Computed values

Formula & Space group & Functional & Formation energy from the elements [eV per atom] \\
\hline
tetragonal Y8ZrN11 & P4/mmm, #123 & r2SCAN & -1.71 \\